Computed values

crystal, symmetry, system, measured, functional, remark, result
TaNbC, P3m1, "(11-20) surface, 4.7 Å film", -, DFT (PBEsol), -, electronic density of states near the Fermi level (within about 0.2 eV) 0.796 states/eV per atom
Mg3HgS2Se2 (11-20) surface, P3m1, 4.1 Å film, -, DFT (PBEsol), -, electron affinity (EA) 3.51 eV
RbCuTe, P4/nmm, "Zn substituting for Cu, under +1% of biaxial strain in the (001) plane, 1 in 8", -, DFT (PBE), -, energy of substitution 0.20 eV
β-MoSi2, P6_222, "Bi at the Si position (Bi_Si), 1 in 18", -, TPSS, -, computed energy gap between occupied and unoccupied states 0.000 eV
BiCa6SiN2, Fm-3m, "neutral Bi on the Si site (Bi_Si), 40-atom cell, from the pure elements", -, r2SCAN+rVV10, doubtful: it includes the strain energy of another functional's geometry, E_f -2.54 eV
Sn2ZrSe6, C2/m, "nanosheet, 1 layer", -, HSE03, -, computed E_g 0.77 eV
VTaC2, R-3m, -, -, PET-OMat-S (machine-learned potential), -, V/N 10.2 A^3/atom
TiZrPb2O6, P4mm, "neutral Zr interstitial (Zr_i), 30-atom cell, from the pure elements", -, DFT (PBE), doubtful, E_f 2.33 eV
Mo3SnTe8, Pm, -, -, PBE+D3(BJ), -, V/N 25.3 A^3/atom
CuAuSn, I4/mmm, "(001) surface, 13.0 Å film", -, DFT-LDA, -, WF 4.80 eV
Cd2SeS, Cm, -, -, DFT (PBEsol), -, computed E_g 0.59 eV
MoWS3Te, Pm, "nanosheet, 1 layer", -, PBE0@PBE, -, computed E_g 2.77 eV
3C-SiC (110) surface, F-43m, "10.8 Å film, hydrogen-capped", "bulk SiC (cubic, F-43m): band gap = 2.39 eV (300 K)", HSE06@PBE, -, computed E_g 2.76 eV
Ca2SnO4, Pbam, "(010) surface, 9.7 Å film", -, DFT-LDA, -, VBM depth below vacuum 5.36 eV
WNbO4 (100) surface, Cmmm, 10.5 Å film, -, r2SCAN meta-GGA, -, specific surface energy 1.72 J/m^2
MoWS4, R3m, "neutral S vacancy (V_S) (site 4 of 4), 24-atom cell, from the pure elements", -, PBE+D3(BJ), -, E_f 3.31 eV
BiNi2Y2Sb (11-20) surface, R3m, 4.5 Å film, -, r2SCAN meta-GGA, -, electron affinity (EA) 3.09 eV
beta-MgAgSb, P4/nmm, -, -, DFT (PBE), -, electronic density of states near the Fermi level (within about 0.2 eV) 0.334 states/eV per atom
In2Ca3As4 (001) surface, Pnnm, 8.7 Å film, -, DFT (PBEsol), -, electron affinity (EA) 3.66 eV
NbHfC2, R-3m, "Ti at the Nb position (Ti_Nb), 1 in 7", -, AM05, -, electronic density of states near the Fermi level (within about 0.4 eV) 0.296 states/eV per atom
Ga2O3, -, "(100) film, about 12 Å thick, with In for the outermost Ga", -, HSE06@PBE, -, electron affinity (EA) 4.19 eV
Al3In2P5, Cm, -, -, DFT (PBEsol), -, unit-cell parameter a 6.896 Å; b 3.981 Å; c-axis length 16.43 Å
B20 CoSi, P2_13, "neutral interstitial O (O_i), 32-atom cell, Si-rich", -, DFT (PBEsol), doubtful, E_f 2.32 eV
ScGaAlN3, P3m1, "(11-20) surface, 6.4 Å film", -, r2SCAN meta-GGA, -, electron affinity (EA) 2.46 eV
VHfS4, C2/m, -, -, r2SCAN meta-GGA, -, computed E_g 0.00 eV
W2MoTi3Se12, P-62m, -, -, PBE+D3(BJ), -, density 7.038 g/cm³; mean nearest-neighbour (NN) spacing 2.542 Å; unit-cell parameter a 5.810 Å; c-axis length 12.55 Å; average distance d_avg from Mo to the 6 nearest atoms 2.548 Å; average distance d_avg from W to the 6 nearest atoms 2.546 Å
ZrSrO2, R3m, -, -, DFT (PBE), -, computed E_g 0.32 eV
BiSb3Te6, Pm, "nanosheet, 1 layer", -, PBE+D3(BJ), -, VBM depth below vacuum 5.01 eV
In2GaAs2Sb, P3m1, "(11-20) surface, 6.5 Å film", -, DFT (PBEsol), -, mean nearest-neighbour (NN) spacing 2.588 Å; slab thickness between the outermost nuclei 5.219 Å; shortest interatomic distance d_min 2.469 Å
PdIr2 (100) surface, I4/mmm, 5.5 Å film, -, PET-OMAD-S (machine-learned potential), -, specific surface energy 2.81 J/m^2
antifluorite Li2Se, Fm-3m, "Cl substituting for Se, 1 in 16", -, SevenNet-0 (machine-learned potential), -, energy of substitution -0.25 eV
anti-K2NiF4-type Bi2Ca4O (100) surface, -, 9.4 Å film, -, r2SCAN meta-GGA, -, computed direct band gap 0.382 eV